Computed values

[r2SCAN+rVV10] B- and P-doped silica glass with B:P:Si = 3:2:14 (simulated as Si28B6P4O75), reaction P=O + H2 → P(H)-OH of one molecule with one P=O bond, at one 1.46 Å bond picked as typical, with the attacked P bonded to 4 O, and the double bond's O to 1 P (remark: this method missed its lab check on reaction energies; the glass is a bond-switching model): net reaction energy E_rxn (reference: molecule in vacuum and empty glass matrix, negative values favorable) = 0.60 eV
[rev-vdW-DF2] Zn substituting for one Si atom at a depth of 2.8 Å in Si/Ti-terminated C54-TiSi2(131), axis convention a < b < c (remark: this method missed its lab check on pure metals): energy to replace one silicon atom with zinc using the elemental solids as reservoirs = 1.05 eV, E_seg (vs. equivalent site 4.6 Å deep, negative when this site is preferred) = -0.02 eV
[r2SCAN+rVV10] aminated monoclinic HfO2(001), with 3.8 bridging NH2 and 3.8 bridging OH per nm², reaction N-H* + SiH3(NiPr2) → N-SiH3* + HNiPr2 (first ligand exchange), 1.06 nm² cell (remark: this method missed its lab check on barriers; the path ends above the lowest product, and the step's own rise may be far lower): effective barrier with desorption included (largest climb from any state to a later one along the reaction path) = 1.42 eV
[r²SCAN] gallium mononitride, missing gallium atom adjacent to a sulfur substitutional on nitrogen, charge -2, Cs symmetry, local vibrational mode: the 4th highest of 4, in a phonon gap (remark: its lab check passed, but had no case like this): harmonic isotope shift for ³²S → ³⁴S at the S atom of the defect = -4.5 cm-1
[DD-r2SCAN] rutile titanium(IV) oxide (No. 136), molybdenum substitutional on titanium, total magnetic moment 1 μB for q = +1 and 2 μB for q = 0 (remark: depends on the cell's size; the host also self-traps holes; such values missed their lab check): vertical emission energy for radiative hole capture at charge state 0 = 1.64 eV, vertical hole photoionization energy of the defect in charge state +1 = 3.35 eV
[r²SCAN] zinc blende ZnS, missing zinc atom, defect charge of -2 (remark: such values missed their lab check, which had only other elements): initial-state S 2p core-level shift (CLS) in binding energy vs. pristine bulk, mean over 4 atoms 2.2 Å from the defect centre = -1.65 eV, initial-state Zn 2p core-level shift (CLS) in binding energy vs. pristine bulk, mean over 12 atoms 3.7 Å from the defect centre = -0.92 eV
[r²SCAN] tungsten(IV) selenide, struck Se lattice atom, 2H stacking, CN = 3 (W), N = 150 atoms, T = 0 K, lattice from r2SCAN+rVV10, recoil tilted ~3° from [10-10], 65° from the vector to a bonded atom, impact parameter b = 1.5 Å for the W 3.9 Å downrange, E_PKA = 51.4 eV, single run (remark: not checked against measurements): max. PE over trajectory frames (perfect lattice taken as zero) = 40.50 eV
[LAK on r2SCAN geometries] amorphous In-Ga-Zn oxide (In:Ga:Zn = 1:2:1), O atom (bonded to 2 Ga and 1 Zn; to 3 Ga and 1 Zn without the defect; 1.68 Å from the defect) at an O vacancy with two H 2.2 and 4.7 Å away (charge +2; as one H on metal and a hydroxyl; the missing O was bonded to 2 In, 1 Ga and 1 Zn; the metals nearest to the vacant site are Zn at 2.0 Å, Ga at 2.1 Å, In at 2.5 Å, In at 2.9 Å and Ga at 3.2 Å) (remark: such values missed their lab check; a learned potential made the glass): nuclear quadrupole coupling constant C_Q of ¹⁷O = 5.49 MHz
[r²SCAN] a-Ga-Zn-O (cation ratio Ga:Zn = 1:5), Zn atom (neighbours O at 1.91, 1.93, 2.01 and 2.01 Å; nearest metal Zn at 2.77 Å; 2.27 Å from the defect) at interstitial H (charge +1; as a hydroxyl; nearest metals Zn at 2.3 Å, Zn at 2.5 Å, Zn at 2.5 Å, Zn at 2.6 Å and Zn at 2.7 Å) (remark: such values missed their lab check; a learned potential made the glass): electric quadrupole interaction constant C_Q(⁶⁷Zn) = 14.7 MHz, EFG asymmetry parameter η = 0.73
[r2SCAN on PBEsol geometries] CuAl2 (I4/mcm), randomly placed interstitial F atoms, 6.2 per 100 lattice sites: approx. Cu share of PDOS(E_F) = 54 %, approx. Al share of PDOS(E_F) = 45 %, approx. F share of PDOS(E_F) = 1 %
[r²SCAN] a-In-Ga-O (cation ratio In:Ga = 2:1), Ga atom (bonded to 4 O; 3.78 Å from the defect) at an O vacancy (charge +2; the missing O was bonded to 4 In; nearest metals In at 2.3 Å, In at 2.4 Å, In at 2.5 Å, In at 2.8 Å and In at 3.0 Å) (remark: such values missed their lab check; a learned potential made the glass): ⁷¹Ga quadrupole coupling constant (C_Q) = -9.8 MHz, EFG asymmetry parameter η = 0.81
[harmonic transition-state theory on rev-vdW-DF2] the reaction AlH3(N(CH3)3)* → AlH2(N(CH3)3)* + H* on Al-terminated Al3Ti(110) precovered with 6.4 I per nm², 1.4 nm² cell (remark: this method missed its lab check on clean surfaces' barriers; an adsorbed state may be short-lived; the layer has a lower arrangement that the search missed; may be too fast, as any rise to the separated fragments isn't counted): log10 of the rate constant of the forward reaction in s⁻¹ at 200 °C = 11.4, log10 of the rate constant of the forward reaction in s⁻¹ at 300 °C = 11.7, log10 of the rate constant of the forward reaction in s⁻¹ at 400 °C = 12.0
[LDA on r2SCAN+rVV10 geometries] capacitor at V = 0 (film: wurtzite Al0.67Sc0.33N (0001), both electrodes: IrAl (001) with Ir termination), 8 cation planes thick, ordered alloy with zigzag chains of the rarer cation, CsCl-type IrAl strained to fit the film, abrupt single-domain model, polarized from bottom to top, with one N moved from the film's outermost layer into the electrode at the top interface, one per 83 Å², neutral cell (remark: not checked against measurements; the electrode is strained by up to 5.7%): energy cost of moving the N atom from the film into the electrode = 3.99 eV
[r2SCAN+rVV10] OH-terminated α-Al2O3(0001) with a bridging-OH coverage of 15.3 per nm², reaction (O)2Al(OiPr)* + H2O → (O)2Al(OH)* + iPrOH (co-reactant's ligand exchange; following O-H* + AlMe2(OiPr) → O-AlMe(OiPr)* + CH4 and then O-H* + O-AlMe(OiPr)* → (O)2Al(OiPr)* + CH4; the grafted Al is bonded to two O and one OH of the surface), cell cross-section 1.37 nm² parallel to the surface: ZPE(TS) − ZPE(adsorbed state) = -0.10 eV, ZPE contribution to the saddle-point energy relative to the separated reactants = 0.02 eV, ZPE correction to the adsorption energy of the unreacted adsorbed state = 0.12 eV, ΔE_ZPE of the overall reaction, from separated reactants to separated products = 0.04 eV
[r2SCAN on r2SCAN+rVV10 geometries] amorphous GeSe network, reaction Ge-Se + HCl → Ge-Cl + H-Se of one molecule with one Ge-Se bond, average of 3 typical bonds (remark: the same calculation in r2SCAN+rVV10 missed its lab check on reaction energies; a learned potential made the glass; many such bonds gave no path; at some sites the attacked bond doesn't fully break): net reaction energy E_rxn (reference: molecule in vacuum and empty glass matrix, negative values favorable) = 1.12 eV
[ωB97M-V//ωB97X-D3(BJ)] reactant complex (RC) for HfCl4 + (CH3)2NNH2 → Hf(CH3N(CH3)NH)Cl3 + HCl (protolysis, gas phase), in the singlet electronic state (remark: not checked against measurements): enthalpy at 298 K with respect to the infinitely separated reactants = -110.6 kJ/mol
[HSE06] rhombohedral dibismuth tritelluride (No. 166), interstitial ruthenium (remark: a lower state may be missing; a charge may not be stable; this method missed its lab check): lower limit of the stable charge states = -2 e
[PBE0-D3(BJ)/SMD//B3LYP-D4] the aqueous oxidation of the Si-H bond of Si(SiH3)2(OH)-H (a cluster model of silicon) by H2O2 with F⁻, 3 further explicit waters, etchant at 1 mol/L, its parts already together, multistep oxidation (remark: this method missed its lab check; in ωB97M-V/SMD it lies below a neighboring minimum, so is no barrier from that side): activation free energy ΔG‡ from the isolated reactants to TS1 at 25 °C (H transfer with formation of the Si-O bond) = 45.7 kJ/mol
[LDA on r2SCAN+rVV10 geometries] m-ZrO2 (001) slab in vacuum (P21/c, 6 cation layers), 2×1 cell, bare, doped with 1 N for O and 1 F for O per 54 Å² cell, dopants in the outermost cation layer (remark: the same calculation in r2SCAN+rVV10 missed its lab check): segregation energy relative to the middle of the film (negative if favorable) = -0.778 eV per N
[r2SCAN with HSE06 band edges] orthorhombic lead zirconium oxide, ruthenium substitutional on zirconium, dopant-favourable growth limit, (Δμ_Ru, Δμ_Zr) = (0, -7.58) eV with respect to the elements (remark: not checked against measurements): formation energy at the VBM for charge state -2 = 5.57 eV, formation energy at the VBM for charge state -3 = 9.44 eV, formation energy at the VBM for charge state -4 = 12.35 eV, formation energy with the Fermi level at midgap = 0.53 eV
[r²SCAN] an O vacancy near the interface of SiO2 on Si0.75Ge0.25(001) strained to Si, 0.4 Å into the amorphous SiO2 from interface 1, at a site bonded to 2 Si (remark: one site in one model; the same calculation in HSE06 missed its lab check): effective correlation energy U (negative for negative-U behavior), charge state +1 = -2.60 eV
[r2SCAN ΔSCF] a-InGaZnO (In:Ga:Zn = 1:1:2), In atom (with a share of the trapped electrons; neighbours O at 2.11, 2.14, 2.29 and 2.30 Å; nearest metal Ga at 2.67 Å; 1.62 Å from the defect) at an O vacancy (charge 0; the missing O was bonded to 1 In, 1 Ga and 2 Zn; nearest metals Ga at 1.6 Å, In at 1.6 Å, Zn at 2.7 Å, Zn at 2.9 Å and Ga at 3.1 Å) (remark: not checked against measurements; a learned potential made the glass): In 3d core-level shift (CLS) from the mean In binding energy in the pristine film = -0.18 eV
[r2SCAN+rVV10//rev-vdW-DF2] CH3OH* dissociation into CH2OH* + H* on the Rh(111) surface at an acac coverage of 1.3 nm⁻², 1.57 nm² cell, acac: acetylacetonate (remark: not checked against measurements; the slab's lower magnetic state isn't used): ΔE_rxn (species adsorbed separately) = -0.05 eV
[r²SCAN] zinc blende carborundum, fluorine substitutional on carbon, charge state +2, 1 unpaired electron: d_NN(F–Si) = 1.80 Å, distance from F to each of its 2nd to 4th closest Si neighbours = 2.34 Å